{"formula": "monoclinic Co2Sc2Zr3", "sg": "C2/m", "case": "external pressure of 1.5 GPa", "xc": "DFT (PBEsol)", "DOS near EF (about ±0.2 eV) [states/eV per atom]": 1.108}
{"formula": "triclinic C10H5ClF2P2OS", "sg": "P-1", "xc": "r²SCAN+D3(BJ)", "enthalpy of formation [eV/atom]": -0.21}
{"formula": "tetragonal BeRuSi", "sg": "I4mm", "xc": "DFT (PBEsol)", "bulk modulus [GPa]": 229}
{"formula": "trigonal BaCd2P2", "sg": "P-3m1", "xc": "r2SCAN meta-GGA", "atomic volume [Å3/atom]": 25.8}